Ta3WCu4Al4 (Cm), Hf substituting for Ta (next to 7 Al, 5 Cu, 1 Ta and 3 W), 1 in 9 | hybrid DFT (HSE06) | DOS within ~0.4 eV of EF: 0.297 states/eV per atom
Co2Te2ClBr (Pmm2) | DFT (LDA) | largest atomic spin magnetic moment: 0.000 Bohr magnetons